DFT results

HISS+SOC predicts that the (100) surface of Ag2SnS2Se (space group Cmc2_1) (6.1 Å film) has a computed band gap of 3.1 eV.
DFT-HSE06 gives Zr2TaGe2 (space group P4/mbm) a computed band gap of 0.0 eV.
DFT-HSE06 gives the (010) surface of Al6PAs5 (space group Cm) (18.0 Å film) a computed band gap of 1.6 eV.
DFT-HSE06 gives the (100) surface of Pt2GeSi2 (space group P2_1/m) (11.9 Å film) a computed band gap of 0.0 eV.
DFT-HSE06 gives BeZnGe2N4 (space group Ama2) a computed band gap of 3.1 eV.
WC gives the (100) surface of IrPdGe (space group P4/nmm) (9.6 Å film) a computed band gap of 0.0 eV.
DFT-r2SCAN gives the (100) surface of Ir4CuGa3 (space group I4/mmm) (10.6 Å film) a computed band gap of 0.0 eV.
HSEsol predicts that a (110) slab of Zr4N (about 11 Å thick, with Hf for the outermost Zr) has a computed band gap of 0.0 eV.